Simulation summary

HSE06 hybrid DFT predicts that Sc on Zr's site next to a vacancy of O in monoclinic ZrO2 (P21/c) (charge +2, spin 1/2, on the O site with 3 Zr at a mean 2.09 Å, about C1 symmetry, nucleus: Zr with 7 O at 2.03 to 2.27 Å, 2.22 Å from the atom with the most spin) (remark: the sign means little, as η is near 1) has a quadrupole coupling eQVzz/h of ⁹¹Zr of 22.6 MHz and a field-gradient asymmetry η of 0.97. LAK with a full core hole on r2SCAN geometries predicts that an O atom (neighbours Ga at 1.83 Å (which has 4 O), Zn at 1.88 Å (4 O), Zn at 1.92 Å (4 O); 3.75 Å from the defect) at an O vacancy (charge +2; the missing O was bonded to 1 Ga and 2 Zn; nearest metals Zn at 2.4 Å, Ga at 2.4 Å, Zn at 3.0 Å, Zn at 3.2 Å and Zn at 3.5 Å) in a-Ga-Zn-O (cation ratio Ga:Zn = 1:2) (smeared by 1 eV, energy axis anchored to the peak position measured for ZnO) (remark: such values missed their lab check; a learned potential made the glass) has an onset of the O K-edge absorption (where the cross-section reaches 0.25 Mb) of 531.90 eV, a centroid of the O K-edge absorption (over 528 to 548 eV) of 538.65 eV, a peak energy of the O K-edge absorption (1st of 3 peaks) of 536.5 eV, a peak energy of the O K-edge absorption (2nd of 3 peaks) of 539.1 eV and a peak energy of the O K-edge absorption (3rd of 3 peaks) of 544.8 eV. PBEsol on HSE06 geometries predicts that a Si dangling bond (backed by three Si, a model of the Pb1 centre) with added Br (charge 0; at the interface; nearest its centre are Br at 1.1 Å, Si at 1.1 Å and Si at 2.6 Å) in a stack of SiO2 on Si(001) (remark: atoms' shifts narrowly missed their lab check; one small model of the interface) has an initial-state Si 2p binding-energy shift caused by the defect (one atom 1.1 Å from the defect's centre) of 0.63 eV, an initial-state Si 2p binding-energy shift caused by the defect (one atom 2.6 Å from the defect's centre) of -0.10 eV, an initial-state Si 2p binding-energy shift caused by the defect (mean over 2 atoms 3.0 Å from the defect's centre) of 0.04 eV, an initial-state O 1s binding-energy shift caused by the defect (mean over 2 atoms 3.4 Å from the defect's centre) of -0.07 eV, an initial-state O 1s binding-energy shift caused by the defect (one atom 3.6 Å from the defect's centre) of 0.07 eV and an initial-state Si 2p binding-energy shift caused by the defect (one atom 3.6 Å from the defect's centre) of 0.02 eV. rev-vdW-DF2 gives Si₂H₆(ads) → 2 SiH₃(ads) on NbSi₂(10-12) (Si-terminated) with a preadsorbed Cl coverage of 9.1 nm⁻² (cell cross-section 1.53 nm^2) (remark: this method missed its lab check on clean surfaces' barriers; the layer has a lower arrangement that the search missed; the surface itself rearranges; counts from the reactant's rearranged layer; the top may be too high, as its layer is in a higher form than the reactant's; the search may have missed a lower arrangement of the layer; may include a further rebuilding of the surface; getting through the layer probably has a higher barrier; only an estimate, as no saddle converged) an energy of the transition state relative to the gas-phase reactant of 1.06 eV. LDA on r2SCAN+rVV10 geometries gives a shorted capacitor of wurtzite Al0.67Sc0.33N (0001) between Mo(110) electrodes (8 cation planes thick, ordered alloy with zigzag chains of the rarer cation, bcc Mo strained to fit the film, single domain, with 1/3 F added for each outermost cation at its top interface, polarized away from the top interface) (remark: not checked against measurements; an interface reacted; includes any change in the interface's reconstruction) an energy change from the stoichiometric interface (relative to F2 at 0 K, uncorrected) of -3.83 eV per F added. LAK with a full core hole on r2SCAN geometries gives an O atom (neighbours In at 2.09 Å (which has 6 O), In at 2.10 Å (5 O), In at 2.29 Å (6 O), In at 2.29 Å (5 O)) in amorphous 3:1:1 indium-gallium-zinc oxide (melt-quench model no. 8, without defects, 1 eV smearing, energy calibration from the experimental ZnO peak position) (remark: such values missed their lab check; a learned potential made the glass) an onset of the O K-edge absorption (where the cross-section reaches 0.25 Mb) of 531.47 eV, a centroid of the O K-edge absorption (over 528 to 548 eV) of 538.26 eV, a peak energy of the O K-edge absorption (1st of 3 peaks) of 533.3 eV, a peak energy of the O K-edge absorption (2nd of 3 peaks) of 537.9 eV and a peak energy of the O K-edge absorption (3rd of 3 peaks) of 544.2 eV. r2SCAN with a full core hole gives an O atom (neighbours Zn at 1.94 Å (which has 4 O), Zn at 1.97 Å (4 O), Zn at 2.00 Å (4 O), In at 2.19 Å (4 O); 3.15 Å from the defect) at an O vacancy (charge 0; the missing O was bonded to 1 In and 3 Zn; nearest metals Zn at 1.6 Å, In at 1.6 Å, Zn at 2.2 Å, Zn at 2.8 Å and In at 3.3 Å) in a-In-Zn-O (cation ratio In:Zn = 1:2) (remark: such values missed their lab check; a learned potential made the glass; it may ionize in a larger cell) a shift of the onset of the O K-edge absorption (relative to the same atom without the defect) of 0.41 eV and a shift of the centroid of the O K-edge absorption (relative to the same atom without the defect) of 0.12 eV. r2SCAN+rVV10 gives the band of the bend of CH bonded to two C and Pt (mixed with the C-C stretch of CH bonded to two C and Pt; the 3rd highest in wavenumber of 6 such; one mode per cell) at the reacting site after the step Pt(MeCp)Me3 → C9H15Pt* + H* (Pt(MeCp)Me3 dissociates at a C-H bond of the ring's methyl) on O/Ir(111) at θ = 1/4 ML, fcc hollow sites, (2×2) (supercell cross-section 1.0 nm²) (remark: not checked against measurements; the product may have lower forms) an infrared intensity (per cell, field normal to the surface) of 0.8 km/mol. r2SCAN+rVV10 gives a Si atom (in H7NSi3; bonded to 2 H and N, and to N of the surface; one of 2 alike) of reacted trisilylamine (split into H7NSi3 (on N) and 2 × H (on Al)) on clean AlN(10-10) (areal coverage of 1.08 per square nanometer) (remark: other products may be lower) a shortest bond length Si-H of 1.47 Å, a longest bond length Si-H of 1.58 Å, a bond length Si-N of 1.72 Å, a bond length Si-N (to the surface) of 1.71 Å and a height above the adsorbate-free surface's top heavy atom of 1.7 Å. r2SCAN meta-GGA gives a defect pair of yttrium on the hafnium site and the hydrogen interstitial in monoclinic hafnia (total magnetization (μB): 1 for q = -1, 0 for q = -2, metastable minimum for q = -2) (remark: one charge is never the lowest (negative U); the pair isn't bound at some charges; one charge would lose its carrier to a band; such barriers missed their lab check, and real ones can be far lower) a classical capture barrier from the configuration-coordinate curves (electron capture at charge -1) of 0.32 eV. PBEsol on HSE06 geometries gives yttrium on the lanthanum site in hexagonal lanthana (-1 charge state, S = 1/2, symmetry close to Cs) (remark: the defect's images may have set the spin's place) a net spin on all the La atoms of 0.50 electrons, a net spin on all the O atoms of 0.44 electrons and a net spin on all the Y atoms of 0.06 electrons. r2SCAN meta-GGA predicts that a defect pair of nitrogen on the sulfur site and nitrogen on the sulfur site in 2H-tungsten disulphide (2H polytype, at the measured lattice, charge 0, Cs symmetry, local vibrational mode: the 6th highest of 8, shared by the defect's N and N) has a share of the mode's kinetic energy (on one of the defect's two N) of 0.63, a share of the mode's kinetic energy (on the other of the defect's two N) of 0.33 and an angle of the motion from the c axis (for one of the defect's two N) of 89 degrees. PBEsol (partly with r2SCAN force constants) + T-matrix and Boltzmann transport predicts that niobium on the gallium site in monoclinic gallium(III) oxide (octahedral Ga site, charge state +1, 1 unpaired electron, no phonon–free-carrier scattering, 1×10²⁰ cm⁻³) (remark: the same calculation in r2SCAN missed its lab check on dopants that give free carriers; leaves out scattering by the defect's spin or reorientation; the longest shear waves are probably too slow) has a mean phonon-defect scattering rate from the mass change alone (1 THz) of 0.011 ns⁻¹. RPBE ΔSCF on r2SCAN+rVV10 geometries predicts that a W atom (in F4W; bonded to 4 F, and to Rh of the surface) of the adsorbed product of the step WF5* → WF4* + F* (earlier: WF6 dissociates at its bond to F) on clean (111) surface of rhodium (areal coverage of 1.01 per square nanometer) (remark: its lab check passed, but had no case like this; its calibration, in a metal, may not carry over; the product may have lower forms; less sure for a transition metal in a compound) has a core-level W 4f7/2 binding energy (from the Fermi level, calibrated to one measured line) of 33.97 eV. HSE06 hybrid DFT gives interstitial Ga near the interface of amorphous SiO2 on amorphous InGaZnO4 (model 2) (2.3 Å into the amorphous SiO2 from interface 2, bonded to 4 O at charge +3, bonded to 1 O at charge +1) (remark: one site in one model; a metastable level; its depth differs with its charge; this method missed its lab check) a transition level above valence band of amorphous InGaZnO4 (+2/+1) of 1.78 eV, a transition level below conduction band of amorphous InGaZnO4 (+2/+1) of 0.84 eV, a transition level above valence band of amorphous SiO2 (+2/+1) of 2.63 eV and a transition level below conduction band of amorphous SiO2 (+2/+1) of 4.84 eV. r2SCAN+rVV10//rev-vdW-DF2 gives the reaction SiN(CH3)2* + H* → HN(CH3)2* + Si* on Si-terminated ZrSi2(021) (axes c < a < b) (remark: the same calculation in rev-vdW-DF2 missed its lab check; the saddle is only one stage's, and another may be higher; DFT didn't follow the whole path) an activation barrier from the separately adsorbed reactants of 1.89 eV.